DFT results

Q: What does r²SCAN+U+rVV10 give for Cr1 F8 In2 Ti1(010) in P-1 (outermost layer half a layer of In, subsurface 2 F)?
A: The calculated E_g,surf is 1.77 eV.